Calculated properties

Formula  System  Method  Remark  Result
bare RuAl(110)  surface Ru atom (bonded to 6 Al and 4 Ru, and to C and O of the adsorbate; 0.1 Å above the adsorbate-free surface's top heavy atom) beside intact adsorbed EtCOOH, coverage 1.00 per nm²  r2SCAN ΔSCF on r2SCAN+rVV10 geometries  its lab check passed, but had no case like this; its calibration, in a metal, may not carry over  Ru 3d5/2 binding energy (referenced to the Fermi level, calibrated to one measured line) 279.15 eV
bare Ru(0001)  surface Ru atom (bonded to H and 9 Ru, and to C and Si of the adsorbate; 0.1 Å above the adsorbate-free surface's top heavy atom) beside reacted SiMe3Cl (split into C3H9Si (on Ru) and Cl (on Ru)), coverage 0.99 per nm²  RPBE ΔSCF on r2SCAN+rVV10 geometries  its lab check passed, but had no case like this; other products may be lower  Ru 3d5/2 binding energy (referenced to the Fermi level, calibrated to one measured line) 279.71 eV; Ru 3d5/2 chemical shift referenced to the substrate's own Ru 3d5/2 line -0.29 eV
pristine W(110)  Ru atom (bonded to 6 C, and to 3 W of the surface) of intact adsorbed Ru(EtCp)2, at a coverage of 0.88/nm²  RPBE ΔSCF on r2SCAN+rVV10 geometries  its lab check passed, but had no case like this; partly dissociated, with a bond stretched by over 18%; its calibration, in a metal, may not carry over; less sure for a transition metal in a compound  Ru 3d5/2 binding energy (referenced to the Fermi level, calibrated to one measured line) 279.75 eV
α-cristobalite SiO2(101) with OSiMe3 and OH coverages of 2.4 and 2.4 nm⁻²  Ru atom (in O4Ru; bonded to 4 O) of reacted RuO4 (turned into CH3O4Ru (with CH3 from the slab, on Si)), at a coverage of 0.61/nm²  r2SCAN ΔSCF on r2SCAN+rVV10 geometries  its lab check passed, but had no case like this; one of several forms of this termination; its calibration, in a metal, may not carry over; other products may be lower; less sure, as electrons probably drifted into a level that the hole pulls down; functionals disagree widely; less sure for a transition metal in a compound  Ru 3d5/2 XPS binding energy referred to the vacuum level of the surface before adsorption and calibrated to a single measured peak 290.90 eV